{"formula": "NbNi3", "sg": "Pmmn", "case": "-1.6% biaxial strain in the (010) plane", "xc": "r²SCAN", "remark": "without LO-TO splitting", "maximum zone-center phonon frequency (no LO-TO splitting) [cm-1]": 284}
{"formula": "NbRuCu2", "sg": "P4/mmm", "xc": "GGA-PBEsol", "resistivity ρ at 300 K [μΩ cm]": 23.0}